transition-state theory on ωB97M-V//r²SCAN+rVV10 run on methylated amorphous SiO2 with 2.8 Si-CH3/nm² and 1.4 OH/nm² (model of SiOCH), hexafluoroacetylacetone (enol) adsorbed, 1.45 nm² periodic slab, gas held at 10 Pa (remark: not checked against measurements; one patch of a glass that a learned potential made; the slab may have a lower form) finished: common logarithm of the fraction of sites occupied by the intact molecule at equilibrium at 250 °C, disregarding reactions = -6.6